Sn substituting for Bi (SnBi) (4-fold site) in a sheet of Bi2OS2 (substitution level 1/8) was studied in DFT-PBEsol (remark: doubtful), where its work function φ equals 4.70 eV.
Within DFT-PBEsol, the (101) surface of ZrGeSb in P4/nmm (10.4 Å film) is found to have a work function φ of 4.60 eV.
A (010)-oriented film of CoFe (approx. thickness: 10 Å, orientation: {110} (parent cubic basis), substitution: Ti for outermost Fe) was studied in DFT-PBEsol (remark: doubtful), where its work function φ equals 3.94 eV.
orthorhombic TiNiSi(010) (3.6 Å thick film) was studied in DFT-r2SCAN, where its work function φ equals 4.47 eV.
Within DFT-PBEsol, a (110)-oriented film of PdAl (~9 Å thick, outermost Al replaced by Ca) is found to have a work function φ of 2.80 eV.
Within RPBE, the (110) surface of MnSb4 in C2/m (11.8 Å film) is found to have a work function φ of 4.40 eV.
Within DFT (LDA), the (101) surface of MnSn2 (manganese distannide) in I4/mcm, No. 140 (4.1 Å thick film) is found to have a work function φ of 4.51 eV.
VCoCu(010) in Imm2, No. 44 (3.5 Å thick film) was studied in r2SCAN+rVV10, where its work function φ equals 4.50 eV.
Within DFT-PBE, L12 LaPd3(111) in Pm-3m, No. 221 (7.3 Å thick film) is found to have a work function φ of 3.61 eV.
Within DFT-PBEsol, alpha-tungsten disilicide(001) (3.9 Å thick film) is found to have a work function φ of 4.51 eV. In the lab, WSi2 (I4/mmm) shows a work function of 4.62 eV.
Within DFT-PBE, a sheet of TaS2 is found to have a work function φ of 5.92 eV.
The (001) surface of Sc2AlN3 in Immm (4.6 Å film) was studied in DFT (LDA), where its work function φ equals 3.56 eV.